DFT results

RPBE//r²SCAN+rVV10 gives the ligand transfer F* + AlCl(CH3)2 → Cl* + AlF(CH3)2, which hands Cl to a top Hf atom (originally bonded to 5 F and 3 O) on fluorinated monoclinic HfO2(-111), with 18.3 F per nm² (1.31 nm² cell) (remark: r2SCAN+rVV10 missed its lab check on barriers; a lower path may exist; the starting site has a lower form; the surface is metastable, as it has a lower form) an E<sub>a</sub> from the adsorbed state of 0.92 eV, an E<sub>TS</sub> − E<sub>separated</sub> reactants of 0.93 eV and a reverse activation barrier relative to the adsorbed products of 0.34 eV.